Calculated properties

Crystal  Space group  System  Method  Remark  Result
Ge  -  Bi–P defect pair (Bi_Ge–P_Ge), at the measured lattice, charge 0, C3v symmetry, local vibrational mode: the only one, 2-fold degenerate  RPBE  -  harmonic vibrational frequency (64-site supercell, single k-point) 358 cm^-1
gallium nitride (GaN)  -  substitutional Ru impurity at the Ga site, charge 0, spin 1/2, about Cs symmetry, nucleus: Ga with 4 N at 1.94 to 1.95 Å, 3.17 Å from the atom with the most spin, mean of 2 alike  PBEsol on HSE06 geometries  the isotropic part lacks core polarization  isotropic hyperfine parameter a(⁶⁹Ga) -9.52 MHz; Ga-69 dipolar hyperfine constant A_dip (A∥ = A_iso + 2A_dip) 1.27 MHz
rutile TiO2  P42/mnm  Ru on Ti's site, charge +3, spin 1/2, about Cs symmetry, nucleus: O with 1 Ru at 1.74 Å and 2 Ti at 2.19 to 2.20 Å, 1.74 Å from the atom with the most spin  HSE06  -  oxygen-17 hyperfine interaction tensor eigenvalue closest to zero 2.59 MHz; intermediate-magnitude principal value of the ¹⁷O hyperfine tensor -2.71 MHz; ¹⁷O HFC principal value Aii (greatest in magnitude) -3.72 MHz; core contribution to the ¹⁷O Fermi contact term 0.24 MHz
Si (Fd-3m) with O on 0.781% of the Si sites (3.9×10²⁰ cm⁻³)  -  periodic array of neutral dopants, at the undoped r2SCAN lattice, site symmetry mm2  r2SCAN  not checked against measurements  ⟨dNN⟩ around O 2.373 Å; min. NN distance of O 1.692 Å; longest bond length around O 3.055 Å; distance of O from the ideal lattice position 1.06 Å; mean radius R1 of the replaced atom's first coordination shell in the dopant-free host 2.357 Å; theoretical band gap change due to dopant-induced lattice strain alone -0.007 eV
tantalum nitride (Ta2N)  P-31m  vacancy-mediated Hf diffusion, substituting for Ta, as a complex with a vacant Ta site  r2SCAN  not checked against measurements  impurity–vacancy binding energy (positive if attractive) 0.03 eV
bare CoSi2(111), ending in a Si-Co-Si trilayer  -  C atom (bonded to 3 H and C; one of 3 alike) of intact adsorbed tBuOH, coverage 0.91 per nm²  r2SCAN ΔSCF on r2SCAN+rVV10 geometries  not checked against measurements; the hole is probably overscreened in this small cell  core-level C 1s binding-energy shift (relative to C bonded to 3 H and C in gaseous tBuOH, after adding the adsorbate-free surface's work function) -0.07 eV; final-state (screening) part of the C 1s shift (relative to C bonded to 3 H and C in gaseous tBuOH, after adding the adsorbate-free surface's work function) -1.71 eV
Ru(CO)4(ads) → Ru(CO)3(ads) + CO(ads) on the Al-terminated (100) surface of RuAl at a CH3CH(CH2)CH3 precoverage of 1.9 nm⁻²  -  surface cell area 1.07 nm²  harmonic transition-state theory on RPBE//rev-vdW-DF2  an adsorbed state may be short-lived; it may split as it lands; may be too fast, as any rise to the separated fragments isn't counted  log10 of the forward rate coefficient in s⁻¹ at 200 °C 12.1; log10 of the forward rate coefficient in s⁻¹ at 300 °C 12.2; log10 of the forward rate coefficient in s⁻¹ at 400 °C 12.2
OH-terminated α-cristobalite SiO2(101) with 4.9 single Si-OH groups per nm²  -  band of the umbrella of CH3 bonded to Si (3 modes per cell) at the reacting site before the step O-SiMe3* + SiH(NMe2)3 → O-SiH(NMe2)2* + SiMe3(NMe2) (earlier: SiMe3(NMe2) binds at O-H and loses NMe2 as HNMe2), cell area 1.6 nm²  rev-vdW-DF2  not checked against measurements  IR band intensity per simulation cell (electric field along the surface normal) 17 km/mol
transition-state structure for S diffusing into the Cu(100) slab  -  1.7 S atoms/nm², between the most stable surface site and the most stable site 2.15–4.3 Å below the surface  rev-vdW-DF2  the saddle leads to a state with a displaced host atom  maximum host-atom displacement 0.55 Å; host-lattice strain energy 2.22 eV
Si  -  interstitial Al atom, q = +2, 1 unpaired spin, defect density 1e20 cm⁻³, without phonon-carrier scattering  r2SCAN + T-matrix and Boltzmann transport  this method missed its lab check on dopants that give free carriers; leaves out scattering by the defect's spin or reorientation  LTC at 300 K with a 20 nm boundary MFP 14.0 W/m·K; LTC at 300 K with a 100 nm boundary MFP 29.2 W/m·K; LTC at 300 K with a 1000 nm boundary MFP 53.9 W/m·K
amorphous oxide with a metal composition of In:Ga:Zn = 1:3:6  -  Ga atom (bonded to 4 O; 1.83 Å from the defect) at an O vacancy (charge +2; the missing O was bonded to 2 Ga and 1 Zn; nearest metals Ga at 1.8 Å, Zn at 1.9 Å, Ga at 2.7 Å, In at 3.1 Å and Zn at 3.1 Å)  r2SCAN  not checked against measurements; a learned potential made the glass; without the cell's charged background, about 0.2 eV higher per unit of positive charge; with the core hole its sign may differ  initial-state Ga 1s core-level binding energy shift relative to the Ga average in the defect-free film 0.04 eV; initial-state contribution to the Ga 1s binding energy shift, referenced to the same atom with no defect present -0.01 eV
the gas-phase dissociation ScH(iPr)2⁻ (rearranged) → Sc(iPr)2 + H⁻  -  -  ωB97M-V//ωB97X-D3(BJ)  not checked against measurements  dissociation energy at 0 K 2.94 eV
one He atom on free-standing graphene with a four-atom hole (one C and its three neighbours)  -  -  r2SCAN+rVV10  -  ZPE correction to the energy of the transition state for passing through, relative to the free gas 0.074 eV
RuSi  Pm-3m  in compression along [110], other stresses relaxed  r2SCAN  run without spin, though a magnetic state lies lower at the highest stress; past the first instability in r2SCAN  deformation energy (10% compressive strain) 143.1 meV per atom; deformation energy (12% compressive strain) 211.5 meV per atom; deformation energy (12.9% compressive strain) 243.8 meV per atom; deformation energy (14% compressive strain) 285.4 meV per atom; deformation energy (16% compressive strain) 358.3 meV per atom
the gas-phase dissociation AsMe2(SiMe3)⁺ → AsMe(SiMe3)⁺ (rearranged) + CH3  -  -  ωB97M-V//ωB97X-D3(BJ)  not checked against measurements  dissociation energy at 0 K 2.55 eV
amorphous Si2N2O with surface densities of 1.7 NH2, 3.4 OH and 3.4 NH per nm²  -  C atom (in CF2; bonded to 2 F, and to N and Si of the surface) of reacted CF2 (inserted into a surface Si-N bond), 0.85 nm⁻² coverage  r2SCAN ΔSCF on r2SCAN+rVV10 geometries  not checked against measurements; one small patch, and a learned potential made the glass; the surface is metastable, as it has a lower form; other products may be lower  C 1s core-level shift with respect to C bound to 2 F atoms in gaseous CF2 -4.22 eV; C 1s XPS shift due to initial-state effects, relative to C with 2 bonded F neighbors in CF2 vapor -1.10 eV; final-state relaxation contribution to the C 1s chemical shift from carbon bonded to 2 fluorine atoms in the free CF2 molecule -3.12 eV
amorphous indium-gallium oxide (1:2 In:Ga)  -  O atom (bonded to 1 In and 2 Ga; 3.14 Å from the defect) at an O vacancy holding one H (charge -1; as H on metal; the missing O was bonded to 1 In and 3 Ga; nearest metals Ga at 1.4 Å, Ga at 2.0 Å, Ga at 2.3 Å, In at 3.1 Å and Ga at 3.3 Å)  r2SCAN  such values missed their lab check; a learned potential made the glass; metals trap two of the electrons, and in HSE06 such forms are almost never as stable as charge +1  oxygen-17 quadrupolar coupling C_Q -3.76 MHz; asymmetry parameter of the nuclear quadrupole interaction 0.85
rhombohedral YOF  R-3m  Re on Y's site  r2SCAN  the spin is unsure  number of unpaired electrons (q = +4) 0.0; number of unpaired electrons (q = +3) 1; number of unpaired electrons (q = +2) 2; number of unpaired electrons (q = -1) 3; number of unpaired electrons (q = -2) 2; number of unpaired electrons (q = -3) 1
Ti at the Ir/TaN coincidence phase boundary, (111) plane of Ir against the Ta-terminated (0001) plane of WC-type TaN  -  area per solute 1.02 nm², supercell with 16:13 surface cells, rotation angle 13.9°, in-plane strains in TaN of 2.7% and 2.7%  r2SCAN  this method missed its lab check; an idealized interface, with no sites tried inside the TaN; the host has moments that may be an artifact; the conductor would break within itself first  Rice-Wang ΔW_sep per solute, solute retained on the cleaved Ir surface (< 0 embrittling) -0.41 eV; change in work of separation per area for cleavage that leaves the solute on iridium -0.06 J/m^2
monoclinic HfO2  P21/c  F on O's site next to Mg on Hf's site, charge 0, spin 1/2, on the O site with 3 Hf at a mean 2.08 Å, about C1 symmetry, nucleus: O with 3 Hf at 2.04 to 2.18 Å, 2.64 Å from the atom with the most spin  HSE06  this charge is never the stable one; the sign means little, as η is near 1  eQV_zz/h at the ¹⁷O nucleus 1.48 MHz; nuclear quadrupole coupling asymmetry η 0.99
Ti3AlC(001)/a-HfO2/Ti3AlC(001) stack  -  added N atom (bonded to 3 Ti at 2.01 to 2.34 Å, 2 Al at 2.07 to 2.09 Å and 1 Hf at 2.34 Å; 0.3 Å outside the electrode's outer plane) at interstitial N (0.3 Å outside the electrode's outer plane) in a stack  LAK ΔSCF on r2SCAN geometries  atoms' shifts narrowly missed their lab check; one small model of the interface; the stack's own moments are left out; the oxide's binding energies are probably too high  N 1s core-electron binding energy (CEBE) from the Fermi level, with one-line calibration to experiment 397.04 eV
hafnium zirconium oxide (HfZrO4)  Pc  Al–N defect pair (Al_Zr–N_O), polar orthorhombic phase, Hf and Zr in alternate (001) planes, charge +3, spin 1/2, on the O site with 1 Hf and 2 Zr at a mean 2.11 Å, about C1 symmetry, nucleus: Zr with 7 O at 2.09 to 2.30 Å, 3.01 Å from the atom with the most spin  PBEsol on HSE06 geometries  the isotropic part lacks core polarization  anisotropic component (A∥ − A_iso)/2 of the ⁹¹Zr hyperfine tensor -1.30 MHz
aqueous etching of the Hf–O linkage of the cluster Hf(OH)3-OTi(OH)3, a model of doped or mixed HfO2, by HCl  -  microsolvated by 3 additional H2O, c(preassociated etchant) = 1 mol/L, entering ligand first adds to the metal center  PBE0-D3(BJ)/SMD//B3LYP-D4  this method missed its lab check; includes the metal's uptake of water; the metal may hold too few waters; forms with a further bridge, which can be much lower, were left out  Gibbs free energy of the first transition state (Hf-Cl bond formation) relative to the separated reactants at 25 °C -15.8 kJ mol⁻¹; free energy of intermediate 1 (bond not yet cleaved, new ligand other than water bound to the metal) at 25 °C with respect to the separated reactants -46.0 kJ mol⁻¹; Gibbs energy ΔG at 25 °C of transition state 2 (2 hydrogen transfers) referenced to infinitely separated reactants -9.2 kJ mol⁻¹; relative Gibbs energy ΔG of INT2 (bond uncleaved, incoming non-water group bound to the metal, 25 °C, separated reactants as zero) -20.0 kJ mol⁻¹; ΔG(TS3, Hf–O cleavage) vs. separated reactants at 25 °C -1.5 kJ mol⁻¹
monoclinic Ga2O3  -  C–H defect pair (C_O–H_i), 3-fold Ga-coordinated O site, mean distance 1.91 Å, total magnetic moment 1 μB for q = 0 and 0 μB for q = -1  DD-r2SCAN  one charge is never the lowest (negative U); such barriers missed their lab check, and real ones can be far lower  classical activation energy for electron capture at charge 0, from the CC diagram 0.22 eV; Marcus barrier for electron capture in charge state 0 0.23 eV
alpha-quartz GeO2  -  Al–P defect pair (Al_Ge–P_Ge), charge +1, spin 1/2, about C1 symmetry, nucleus: Al with 4 O at 1.69 to 1.85 Å, part of the defect, 1.85 Å from the atom with the most spin  DD-PBE0 on HSE06 geometries  HSE06, which gave the structure, may spread the hole too far; the isotropic part lacks core polarization  a_iso(²⁷Al) -25.8 MHz; ²⁷Al dipolar hyperfine coupling b (A∥ = a_iso + 2b) 1.19 MHz
Rh(acac)(CO)2 adsorbate on rhodium (111) with an Al precoverage of 11.4 per nm²  -  1.57 nm² cell, acac: acetylacetonate  optB88-vdW//rev-vdW-DF2  the same calculation in rev-vdW-DF2 missed its lab check on clean surfaces; the surface itself rearranges; a bond is so stretched that an adsorbate may be little more than its pieces; it may split as it lands; the layer has a lower arrangement that the search missed; the search may have missed a lower arrangement of the layer; it binds differently on the clean surface  ΔΔE_ads vs. clean surface (positive = weaker binding) -1.08 eV
amorphous indium-gallium oxide (1:1 In:Ga)  -  O atom (bonded to 2 In and 1 Ga; 2.30 Å from the defect) at an O vacancy holding one H (charge -1; as H on metal; the missing O was bonded to 1 In and 3 Ga; nearest metals In at 1.5 Å, Ga at 1.7 Å, Ga at 2.1 Å, Ga at 2.7 Å and Ga at 3.0 Å)  HSE06 on r2SCAN geometries  such values missed their lab check; a learned potential made the glass; metals trap two of the electrons, and in HSE06 such forms are almost never as stable as charge +1; includes a lasting rearrangement of the glass  oxygen-17 quadrupolar coupling C_Q 4.34 MHz
N_O near the interface of an a-SiO2 layer on a-InGaZnO4 (model #2)  -  d_int = 1.5 Å (in a-InGaZnO4, from interface #1)  HSE06  one site in one model; the glass itself may hold the carrier; the defect moves or rebonds away from this site; an unsure charge correction; this method missed its lab check  E(+4/+1) − EV, with EV of amorphous InGaZnO4 1.90 eV; E(+4/0) − EV, with EV of amorphous InGaZnO4 1.94 eV
In-site-doped In2O3 (Ia-3) with [Sb]/([Sb] + [In]) = 1.56% (4.8×10²⁰ cm⁻³)  -  periodic supercell, dopant charge state q = 0, site next to 6 O, undoped r2SCAN cell parameters, SOC not included  TASK on r2SCAN geometries  not checked against measurements  Fermi energy measured from the bottom of the conduction band for rigid filling of the undoped host bands with as many electrons 1.110 eV; D(EF) for rigid bands of the pure host at matched electron density 1.6e+21 per eV per cm³
reaction Cu(hfac)(cod)* → Cu(CF3C(O)CC(CF3)O)(cod)* + H* on Al-terminated θ-CuAl2(001) precovered with 21.9 Cu per nm²  -  1.83 nm² cell, cod: 1,5-cyclooctadiene, hfac: hexafluoroacetylacetonate  rev-vdW-DF2  this method missed its lab check on clean surfaces' barriers; the surface itself rearranges; the layer rearranges into a lower form than its reference; an adsorbed state may be short-lived; it may split as it lands; the barrier may be far too high, as the path may not begin at the reactant's lowest pose; counts from the reactant's rearranged layer; the top may be too high, as its layer is in a higher form than the reactant's; the layer is metastable  forward activation barrier from the adsorbed reactant 1.41 eV
heavily doped GaSb (F-43m) with 1.56% substitution of Sb by Te ([Te] = 2.7×10²⁰ cm⁻³)  -  ordered doping with neutral centers, lattice parameters constrained to undoped r2SCAN+rVV10 values, excluding spin-orbit coupling  TASK on r2SCAN geometries  not checked against measurements  ΔE_VBM (doped minus undoped, host cores aligned) -0.036 eV; retained spectral weight at the valence band maximum (VBM) 99 %; VBM weight on Te 0.7 %; dopant-induced CB edge shift (host-core reference) -0.072 eV; CBM spectral weight 91 %; Te contribution to the conduction band minimum 1.7 %
intermediate in the gas-phase exchange of ligands between HfH(CH3O)3 and BH3 to give HfH2(CH3O)2 and BH2OCH3  -  singlet, with both the reactant and the product bonds  ωB97X-D3(BJ)  -  B-O internuclear distance for the bond formed in going from reactants to products 1.53 Å; B-O MBO (bond formed on reaction) 0.62